First-principles data

aminated monoclinic HfO2(001), with 3.8 bridging NH2 and 3.8 bridging OH per nm², reaction N-H* + HfCl4 → N-HfCl3* + HCl, 1.06 nm² cell, gas at 10 Pa by transition-state theory on optB88-vdW//r2SCAN+rVV10 (remark: r2SCAN+rVV10 missed its lab check on sticking probabilities; the slab has a lower form; with estimated vibrations) → log10 of the net rate per site in s⁻¹, ignoring competing reactions (150 °C) -3.6, log10 of the net rate per site in s⁻¹, ignoring competing reactions (250 °C) -0.5, log10 of the net rate per site in s⁻¹, ignoring competing reactions (350 °C) 1.6, log10 of the net rate per site in s⁻¹, ignoring competing reactions (450 °C) 3.0
bare W(110) surface, reaction [C6H5O3P]H* + MoCl5 → [C6H5O3P]MoCl4* + HCl at a full inhibitor layer of phenylphosphonic acid (bound by PhPO3H2 → PC6H6O3* + ½ H2; 2.0 per nm²), 1.48 nm² cell by rev-vdW-DF2//r2SCAN+rVV10 (remark: not checked against measurements; the adsorbed precursor is ionized, so this holds only at about one per cell) → activation barrier (from the adsorbed state) 0.64 eV
bare TiN(100), reaction LaCp3 → C15H14La* + H* (by C-H scission, on the surface's metal atoms; LaCp3 = tris(cyclopentadienyl)lanthanum) at a full inhibitor layer of aniline (bound by aniline → C6H6N* + ½ H2; 4.5 per nm²), less one molecule per cell,, 1.78 nm² cell, gas at 10 Pa by transition-state theory on r2SCAN+rVV10 (remark: not checked against measurements; with estimated vibrations) → Arrhenius activation energy of the reaction from the adsorbed state (250 °C) 0.83 eV, log10 of the prefactor of the reaction from the adsorbed state in s⁻¹ (250 °C) 12.7, log10 of the rate constant of the reaction from the adsorbed state in s⁻¹ (250 °C) 4.7, log10 of the reaction probability per collision (250 °C) -4.9
a-SiO2 with an OH site density of 4.1 sites/nm², reaction O-H* + Ru(tmm)(CO)3 → O-Ru(CO)3(tmm·H)* (Ru(tmm)(CO)3 = tricarbonyl(trimethylenemethane)ruthenium) at a full inhibitor layer of 1,3-diisopropylimidazol-2-ylidene (bound by IiPr + H* → C9H17N2*; 0.7 per nm²), 1.45 nm² cell by r2SCAN+rVV10 (remark: one patch of a glass that a learned potential made; the slab has a lower form) → Bader charge of the reacting O atom at the transition state -1.47 e, Bader charge of the reacting H atom at the transition state 0.60 e, Bader charge of the reacting Ru atom at the transition state 0.95 e, Bader charge of the reacting C atom at the transition state -0.17 e
bare Cu(111) surface, reaction [C4H9S]* + SiH(NMe2)3 → NMe2* + [C4H9S]SiH(NMe2)2 (SiH(NMe2)3 = tris(dimethylamino)silane) at a full inhibitor layer of butanethiol (bound by BuSH → C4H9S* + ½ H2; 6.1 per nm²), 1.48 nm² cell, gas at 10 Pa by transition-state theory on optB88-vdW//r2SCAN+rVV10 (remark: not checked against measurements; a surface atom is drawn up, over an unknown barrier; an inhibitor lifts off the surface, over an unknown barrier; from a constrained structure, not a true saddle; with estimated vibrations) → log10 of the rate constant of the reaction from the adsorbed state in s⁻¹ (250 °C) -32.9
bare Ru(0001) surface, reaction C4H11O3Si* + H2 → Si(nBu)(OH)3 + H* at a full inhibitor layer of butyltrihydroxysilane (bound by Si(nBu)(OH)3 → SiC4H11O3* + ½ H2; 5.1 per nm²), 1.57 nm² cell by r2SCAN+rVV10 → H-O distance at the transition state (a bond that the reaction forms) 1.25 Å, H-H distance at the transition state (a bond that the reaction breaks) 1.08 Å, O-Ru distance at the transition state (a bond that the reaction breaks, shortest of 3) 2.17 Å, O-Ru distance at the transition state (a bond that the reaction breaks, longest of 3) 2.25 Å, lower bound on the transition state's imaginary frequency 1093 cm-1, zero-point correction to the transition-state energy (relative to the separated reactants) 0.07 eV